DFT results

pyrochlore ruthenate Eu$_{2}$Ru$_{2}$O$_{7}$ / r2SCAN / partial DOS of Eu 5d states at E$_{F}$ per eV and Eu atom 0.056 / partial DOS of Eu 4f states at E$_{F}$ per eV and Eu atom 3.07 / partial DOS of Ru 4d states at E$_{F}$ per eV and Ru atom 1.43 / partial DOS of O 2p states at E$_{F}$ per eV and O atom 0.22
Sr12P5N2 (space group C2/m) / r2SCAN+rVV10 / partial DOS of Sr 4d states at E$_{F}$ per eV and Sr atom 0.20 / partial DOS of P 3p states at E$_{F}$ per eV and P atom 0.076 / partial DOS of N 2p states at E$_{F}$ per eV and N atom 0.032
La5Pt3Cu2Al15 (space group I4mm) / r2SCAN / partial DOS of La 5d states at E$_{F}$ per eV and La atom 0.75 / partial DOS of La 4f states at E$_{F}$ per eV and La atom 0.080 / partial DOS of Pt 5d states at E$_{F}$ per eV and Pt atom 0.21 / partial DOS of Cu 3d states at E$_{F}$ per eV and Cu atom 0.064 / partial DOS of Al 3p states at E$_{F}$ per eV and Al atom 0.30
Pd1 Pt1 Zn1 (space group Cmcm) / r2SCAN / partial DOS of Pd 4d states at E$_{F}$ per eV and Pd atom 0.41 / partial DOS of Pt 5d states at E$_{F}$ per eV and Pt atom 0.45 / partial DOS of Zn 3d states at E$_{F}$ per eV and Zn atom 0.010
Ge2 Rh9 Sn3 Y3 (space group P$\bar{6}$2m) / r2SCAN / partial DOS of Y 4d states at E$_{F}$ per eV and Y atom 0.14 / partial DOS of Rh 4d states at E$_{F}$ per eV and Rh atom 0.18 / partial DOS of Sn 5s states at E$_{F}$ per eV and Sn atom 0.036 / partial DOS of Sn 5p states at E$_{F}$ per eV and Sn atom 0.12 / partial DOS of Ge 4s states at E$_{F}$ per eV and Ge atom 0.060 / partial DOS of Ge 4p states at E$_{F}$ per eV and Ge atom 0.11
Sr2IrZn3Ga4 (space group P-4m2) / r2SCAN / partial DOS of Sr 4d states at E$_{F}$ per eV and Sr atom 0.50 / partial DOS of Ir 5d states at E$_{F}$ per eV and Ir atom 0.87 / partial DOS of Zn 3d states at E$_{F}$ per eV and Zn atom 0.014 / partial DOS of Ga 4s states at E$_{F}$ per eV and Ga atom 0.056 / partial DOS of Ga 4p states at E$_{F}$ per eV and Ga atom 0.46
Fe1 Ir1 Ni2 (space group P4/mmm) / r2SCAN / partial DOS of Fe 3d states at E$_{F}$ per eV and Fe atom 0.27 / partial DOS of Ni 3d states at E$_{F}$ per eV and Ni atom 0.43 / partial DOS of Ir 5d states at E$_{F}$ per eV and Ir atom 0.65
Hf5 N5 Zr1 (space group C2/m) / r2SCAN / partial DOS of Hf 5d states at E$_{F}$ per eV and Hf atom 0.45 / partial DOS of Zr 4d states at E$_{F}$ per eV and Zr atom 0.44 / partial DOS of N 2p states at E$_{F}$ per eV and N atom 0.091
YScMg2Ag4 (space group R-3m) / r2SCAN / partial DOS of Y 4d states at E$_{F}$ per eV and Y atom 1.34 / partial DOS of Sc 3d states at E$_{F}$ per eV and Sc atom 1.62 / partial DOS of Ag 4d states at E$_{F}$ per eV and Ag atom 0.055
Al1 Ir1 Mn1 Pd1 (space group I$\bar{4}$m2) / r2SCAN / partial DOS of Mn 3d states at E$_{F}$ per eV and Mn atom 0.080 / partial DOS of Ir 5d states at E$_{F}$ per eV and Ir atom 0.15 / partial DOS of Pd 4d states at E$_{F}$ per eV and Pd atom 0.092 / partial DOS of Al 3p states at E$_{F}$ per eV and Al atom 0.13
Hf2ZrNi2Pd2As4 (space group Pm) / r2SCAN / partial DOS of Hf 5d states at E$_{F}$ per eV and Hf atom 0.14 / partial DOS of Zr 4d states at E$_{F}$ per eV and Zr atom 0.22 / partial DOS of Ni 3d states at E$_{F}$ per eV and Ni atom 0.14 / partial DOS of Pd 4d states at E$_{F}$ per eV and Pd atom 0.053 / partial DOS of As 4s states at E$_{F}$ per eV and As atom 0.004 / partial DOS of As 4p states at E$_{F}$ per eV and As atom 0.059
Fe2 Ga1 O9 Sr3 (space group P$\bar{3}$m1) / r2SCAN+U / partial DOS of Sr 4d states at E$_{F}$ per eV and Sr atom 0.010 / partial DOS of Fe 3d states at E$_{F}$ per eV and Fe atom 0.17 / partial DOS of Ga 4s states at E$_{F}$ per eV and Ga atom 0.006 / partial DOS of Ga 4p states at E$_{F}$ per eV and Ga atom 0.021 / partial DOS of O 2p states at E$_{F}$ per eV and O atom 0.36
Sr4Pt2Cu (space group R-3m) / r2SCAN / partial DOS of Sr 4d states at E$_{F}$ per eV and Sr atom 0.67 / partial DOS of Pt 5d states at E$_{F}$ per eV and Pt atom 0.13 / partial DOS of Cu 3d states at E$_{F}$ per eV and Cu atom 0.019
Cu3 Hf1 Sc2 (space group Cmmm) / r2SCAN / partial DOS of Sc 3d states at E$_{F}$ per eV and Sc atom 0.80 / partial DOS of Hf 5d states at E$_{F}$ per eV and Hf atom 1.37 / partial DOS of Cu 3d states at E$_{F}$ per eV and Cu atom 0.14
Ir1 Mg5 Rh4 (space group P4/mmm) / r2SCAN / partial DOS of Rh 4d states at E$_{F}$ per eV and Rh atom 0.65 / partial DOS of Ir 5d states at E$_{F}$ per eV and Ir atom 0.97
Mo2 Sc1 (space group P6$_{3}$/mmc) / r2SCAN / partial DOS of Sc 3d states at E$_{F}$ per eV and Sc atom 0.91 / partial DOS of Mo 4d states at E$_{F}$ per eV and Mo atom 0.91
Ca2PdPt4Sb3 (space group P-4m2) / r2SCAN / partial DOS of Ca 3d states at E$_{F}$ per eV and Ca atom 0.27 / partial DOS of Pd 4d states at E$_{F}$ per eV and Pd atom 0.44 / partial DOS of Pt 5d states at E$_{F}$ per eV and Pt atom 0.38 / partial DOS of Sb 5s states at E$_{F}$ per eV and Sb atom 0.040 / partial DOS of Sb 5p states at E$_{F}$ per eV and Sb atom 0.49
Au3 Si1 Sr1 (space group P4/nmm) / r2SCAN / partial DOS of Sr 4d states at E$_{F}$ per eV and Sr atom 0.60 / partial DOS of Au 5d states at E$_{F}$ per eV and Au atom 0.067 / partial DOS of Si 3p states at E$_{F}$ per eV and Si atom 0.32
Pd1 Pt1 Ti1 Zn1 (space group I$\bar{4}$m2) / r2SCAN / partial DOS of Ti 3d states at E$_{F}$ per eV and Ti atom 0.42 / partial DOS of Pd 4d states at E$_{F}$ per eV and Pd atom 0.13 / partial DOS of Pt 5d states at E$_{F}$ per eV and Pt atom 0.080 / partial DOS of Zn 3d states at E$_{F}$ per eV and Zn atom 0.003
Mn5 Pt6 Sc1 (space group Cmmm) / r2SCAN / partial DOS of Sc 3d states at E$_{F}$ per eV and Sc atom 0.46 / partial DOS of Mn 3d states at E$_{F}$ per eV and Mn atom 0.16 / partial DOS of Pt 5d states at E$_{F}$ per eV and Pt atom 0.11
Al2 Ga2 La1 Mg1 (space group P$\bar{3}$m1) / r2SCAN / partial DOS of La 5d states at E$_{F}$ per eV and La atom 0.50 / partial DOS of La 4f states at E$_{F}$ per eV and La atom 0.053 / partial DOS of Ga 4s states at E$_{F}$ per eV and Ga atom 0.061 / partial DOS of Ga 4p states at E$_{F}$ per eV and Ga atom 0.22 / partial DOS of Al 3p states at E$_{F}$ per eV and Al atom 0.20
Cr1 Pt1 Zr2 (space group P4/mmm) / r2SCAN / partial DOS of Zr 4d states at E$_{F}$ per eV and Zr atom 0.56 / partial DOS of Cr 3d states at E$_{F}$ per eV and Cr atom 1.05 / partial DOS of Pt 5d states at E$_{F}$ per eV and Pt atom 0.24
Ba1 Se3 Ti1 (space group P6$_{3}$/mmc) / r2SCAN+rVV10 / partial DOS of Ba 5d states at E$_{F}$ per eV and Ba atom 0.026 / partial DOS of Ti 3d states at E$_{F}$ per eV and Ti atom 0.32 / partial DOS of Se 4p states at E$_{F}$ per eV and Se atom 0.25
La5SnSe4 (space group I4/m) / r2SCAN+rVV10 / partial DOS of La 5d states at E$_{F}$ per eV and La atom 0.66 / partial DOS of La 4f states at E$_{F}$ per eV and La atom 0.15 / partial DOS of Sn 5s states at E$_{F}$ per eV and Sn atom 0.004 / partial DOS of Sn 5p states at E$_{F}$ per eV and Sn atom 0.22 / partial DOS of Se 4p states at E$_{F}$ per eV and Se atom 0.055